{"compound": "TiN(100) (clean surface)", "system": "reaction ZrCp(NMe2)3 → C11H22N3Zr* + H* (by C-H scission, with the H going to the surface's N; ZrCp(NMe2)3 = (cyclopentadienyl)tris(dimethylamido)zirconium), 1.16 nm² cell", "method": "rev-vdW-DF2//r2SCAN+rVV10", "remark": "r2SCAN+rVV10 missed its lab check on barriers; crowded by its periodic images", "barrier height measured from the adsorbed state [eV]": 1.25, "TS energy relative to separated reactants [eV]": -0.69}
{"compound": "methylated amorphous SiO₂ with 2.8 × 10¹⁴ Si-CH₃/cm² and 1.4 × 10¹⁴ OH/cm² (SiOCH model)", "system": "reaction C4H11O3Si* + H2 → Si(nBu)(OH)3 + H* at a full inhibitor layer of butyltrihydroxysilane (bound by Si(nBu)(OH)3 → SiC4H11O3* + H*; 2.8 per nm²), 1.45 nm² cell", "method": "optB88-vdW//r2SCAN+rVV10", "remark": "r2SCAN+rVV10 missed its lab check on layers' densities and losses; one patch of a glass that a learned potential made; the slab may have a lower form", "barrier height measured from the adsorbed state [eV]": 2.67, "TS energy relative to separated reactants [eV]": 2.54, "adsorbed-product state energy with respect to the isolated reactants [eV]": 1.45, "net reaction energy with reactants and products at infinite separation [eV]": 2.54, "ΔE_des (gaseous product) [eV]": 1.09}
{"compound": "surface-hydroxylated (1̄11)-oriented monoclinic HfO₂ carrying 2.3 terminally bound and 2.3 bridged OH per nm²", "system": "reaction Ru(dmbd)(CO)3 → Ru(dmbd)(CO)2* + CO (Ru(dmbd)(CO)3 = tricarbonyl(2,3-dimethylbutadiene)ruthenium), 1.31 nm² cell", "method": "optB88-vdW//r2SCAN+rVV10", "remark": "r2SCAN+rVV10 missed its lab check on barriers", "barrier height measured from the adsorbed state [eV]": 1.44, "TS energy relative to separated reactants [eV]": 0.36}